First-principles data

When triclinic WIn4O5 (P-1) is calculated with DFT (r2SCAN), the density is 7.47 g/cm³, the energy above competing phases is 57 meV/atom, the cohesive energy is 4.68 eV/atom and the states at Fermi level is 0.20 per eV per atom.

We ran DFT (r2SCAN) on MnCoNi2Be2 (P4mm) and found that its volume is 10 Å³/atom.

When triclinic VTiAgO5 (P-1) is calculated with r²SCAN+rVV10, the energy of formation is -2.4 eV/atom.

When NbFe2Rh3 (P4/mmm) is calculated with DFT (r2SCAN) (remark: the magnetic order is undecided), the net moment is 0.9 μB/atom.

We ran DFT (r2SCAN) on tetragonal GaRh4Fe3 (P4_2/mmc) and found that its largest atomic moment is 3.44 μB, its magnetisation is 1.44 T, its size of the spin polarisation at Fermi level is 66 % and its lead of parallel spins over the best other order is 22 meV per magnetic atom.

When trigonal Pt2Co3O7 (P3) is calculated with DFT (r2SCAN), the density is 9.58 g/cm³, the energy above competing phases is 94 meV/atom, the cohesive energy is 4.76 eV/atom and the states at Fermi level is 0.28 per eV per atom.

When TiMn2GeC (Cmcm) is calculated with DFT (r2SCAN), the volume is 12 Å³/atom.

We ran DD-r²SCANH with spin-orbit coupling on CuMgZnInSe4 (I-4) and found that its excess of the least direct gap over the band gap by DD-r2SCANH is 0.00 eV.

When tetragonal MoTaC (P4/nmm) is calculated with DFT (r2SCAN), the net moment is 0.0 μB/atom.

When a (112) slab of LTT NiLa2O4 is calculated with r²SCAN+U, the surface energy is 1.1 J/m2.

We ran r²SCAN+rVV10 on monoclinic In3AsS6 (P2_1/m) and found that its theoretical band gap is 0.3 eV.

We ran optB88-vdW on orthorhombic Sb2Te3 (antimony(III) telluride) (Pnma) and found that its density is 6.04 g/cm³ and its energy above competing phases is 40 meV/atom. Measurements on Sb2Te3 (R-3m) find a density of 6.5 g/cm³ (300 K).

We ran DFT (PBEsol) on tetragonal Ga2CuCo3Ti2 (P4/nmm) and found that its shear modulus is 81 GPa and its Young's modulus is 212 GPa.

We ran DFT (PBEsol) on rhombohedral Bi (bismuth) (R-3c) and found that its net moment is 0.0 μB/atom.

We ran r²SCAN+U on trigonal OsCrSr2O6 (P-3m1) and found that its density is 6.95 g/cm³ and its energy above competing phases is 29 meV/atom.

When orthorhombic Sc2Ni2O5 (Pbam) is calculated with r²SCAN+U (remark: the magnetic order is undecided), the net moment is 0.2 μB/atom.